Computed values

(100)-oriented Si slab with a 2×1 reconstruction and every dimer atom singly terminated by F, one impact of a neutral 5 eV Cl atom, incident along the normal, aimed at a point 0.1 Å from the highest Si atom, on a line that passes 0.59 Å from F 1.5 Å above the top and 0.10 Å from Si at the top, slab at 0 K, at the moment of the greatest force on the projectile
functional: PBEsol on r²SCAN geometries
remark: not checked against measurements; one trajectory, not a mean
P.E. w.r.t. the resting slab and a non-interacting projectile: 1.46 eV